- low-density non-crystalline InGaZnO4 (mass density 5.24 g/cm³), Zn atom (bonded to 3 O at 1.84 to 1.90 Å), no defects, quench #4: DFT-r2SCAN (remark: such values missed their lab check; a learned potential made the glass) C_Q(⁶⁷Zn) 54.9 MHz, electric-field-gradient (EFG) asymmetry η 0.19